First-principles data

Calculations on a sheet of MgSnSi2O6 in R3 (2 layers) with HSEsol yield a calculated band gap of 3.64 eV.
With DFT-HSE06, we obtain for a neutral V_{Ga} center (next to 4 N) in Al3 Ga1 N3 P1 in Cm (32-atom cell) (remark: doubtful: the moment doesn't fit the electron count, so bands are partly filled on this k-mesh) a calculated widest gap near the Fermi level of 0.635 eV, a calculated gap between filled and empty levels of 0.000 eV, a net spin moment of the cell of 2 μB and a largest spin moment on one atom of 0.459 μB.
With DFT-r2SCAN, we obtain for a neutral Zn vacancy (site 1 of 2) in Zr5TiZn4 in P4/mmm (40-atom cell, from the pure elements) a formation energy of 1.83 eV.
Calculations on L21 TiPd2In with HISS yield a density of states within about 0.4 eV of the Fermi level of 0.557 states/eV per atom.
With MS-PBEl, we obtain for a (101) film of Ga1 Ru1 Sr1 (about 8 Å thick (on the ordered crystal's own axes)) a work function of 3.52 eV.
Calculations on a neutral V_{Sn} center in Ru2 Sn1 Zr1 in Fm-3m (32-atom cell) with DFT-r2SCAN yield a density of states within about 0.4 eV of the Fermi level of 0.581 states/eV per atom.
Calculations on the (010) surface of InAl2P2Sb in Imm2 (12.4 Å film) with DFT-PBEsol yield an electron affinity of 4.39 eV.
With DFT-HSE06, we obtain for a (010) film of Ca2 O6 Pb1 Sn1 (about 12 Å thick (on the ordered crystal's own axes), with Se for the outermost O) an ionization energy of 7.08 eV.
Calculations on a Mn_{W} center in Ge2 Mo1 Si2 W1 in Amm2 (1 in 6) with DFT-PBEsol yield a density of states within about 0.4 eV of the Fermi level of 0.223 states/eV per atom, a spin polarisation near the Fermi level of 5.21 %, a net spin moment of the cell of 0.332 μB and a largest spin moment on one atom of 0.288 μB.
Calculations on a neutral v_{W} center (site 1 of 2) in B4 Cr2 V1 W3 in C2 (30-atom cell) with DFT-PBEsol (remark: doubtful: it relaxed to a cell whose proportions differ from the given one's by over 8%) yield a density of states within about 0.4 eV of the Fermi level of 0.483 states/eV per atom.
Calculations on a neutral Sn_{Pt} center (5-fold site) in Ag1 Ba2 Pt3 Sn4 in P-4m2 (30-atom cell) with DFT-PBEsol yield a density of states within about 0.4 eV of the Fermi level of 0.492 states/eV per atom.
With DFT (LDA), we obtain for S1 Sc3 Se2 in Immm a density of states within about 0.2 eV of the Fermi level of 0.553 states/eV per atom.